At the one-shot HSE06 on r2SCAN+rVV10 orbitals and geometries level, a slab model of the tetragonal HfO2 (112) surface (P42/nmc, free-standing, 3 cation layers) (indexed on a 3.6 × 3.6 × 5.2 Å cell, bare, held to its symmetry) (remark: not checked against measurements; keeps its phase only while its symmetry is held; the k-mesh can miss a band edge) shows an E_vac − E_CBM(bulk) averaged over both faces of 0.98 eV.

According to r2SCAN+rVV10, a freestanding Hf0.5Zr0.5O2 membrane with (101) faces and 12 cation layers, derived from the polar oIII polymorph (Pca2_1) (polar axis c, Hf and Zr in alternate planes, 1×2 cell, with 1 × (O²⁻ added on the positive face and O²⁻ taken off on the negative face) per 74 Å² cell) (remark: not checked against measurements; the k-mesh can miss a band edge) has a depth of the bulk conduction band minimum below the vacuum level of the positive polar face of 2.70 eV and a χ (bulk CBM, P⁻ surface) of 1.74 eV.

According to one-shot HSE06 on r2SCAN+rVV10 orbitals and geometries, an unsupported 6-cation-layer slab model of the rutile (P42/mnm) TiO2 (100) surface (2×2 cell, with 3 × (O replaced by NH) on each face per 54 Å² cell) (remark: not checked against measurements; sensitive to the arrangement of H; one-shot gaps come out too wide in this compound; the k-mesh can miss a band edge) has an EA (higher-vacuum-level surface) of 3.06 eV, an electron affinity of the surface with the lower vacuum level of 3.03 eV and a calculated energy gap (counting any surface states) of 3.62 eV.

According to HSE06 on r2SCAN+rVV10 geometries, an m-ZrO2 (-111) slab in vacuum (P21/c, 3 cation layers) (in-plane lattice relaxed, with areas as cut, bare) (remark: not checked against measurements; the k-mesh can miss a band edge) has an E_vac − E_CBM(bulk) averaged over both faces of 2.63 eV.

At the r2SCAN+rVV10 level, free-standing wz-ZnO(11-20) (bulk space group P6_3mc, thickness of 10 cation layers) (with 3 HF taken up on each face per 29 Å² cell) (remark: not checked against measurements; sensitive to the arrangement of H; the k-mesh can miss a band edge) shows an E_vac − E_CBM(bulk) averaged over both faces of 5.63 eV.

According to one-shot HSE06 on r2SCAN+rVV10 orbitals and geometries, free-standing wz-AlN(0001) (bulk space group P6_3mc, thickness of 3 cation layers) (2×2 cell, with 3 × (OH⁻ added on the positive face and H⁺ added on the negative face) per 33 Å² cell) (remark: not checked against measurements; sensitive to the arrangement of H; the k-mesh can miss a band edge) has a depth of the bulk conduction band minimum below the vacuum level of the positive polar face of 0.44 eV and a χ (bulk CBM, P⁻ surface) of -0.40 eV.

At the one-shot HSE06 on r2SCAN+rVV10 orbitals and geometries level, free-standing wz-GaN(0001) (bulk space group P6_3mc, thickness of 2 cation layers) (2×2 cell, with 3 × (F⁻ added on the positive face and H⁺ added on the negative face) per 35 Å² cell) (remark: not checked against measurements; sensitive to the arrangement of H; the k-mesh can miss a band edge) shows a depth of the bulk conduction band minimum below the vacuum level of the positive polar face of 4.72 eV and a χ (bulk CBM, P⁻ surface) of 1.79 eV.

According to one-shot HSE06 on r2SCAN+rVV10 orbitals and geometries, the 8-cation-layer α-Al2O3(0001) slab (corundum, R-3c) in vacuum (indexed on a 4.8 × 4.8 × 13.0 Å cell, with 1 H2O taken up on each face per 20 Å² cell) (remark: not checked against measurements; sensitive to the arrangement of H; the k-mesh can miss a band edge) has an E_vac − E_CBM(bulk) averaged over both faces of 0.48 eV.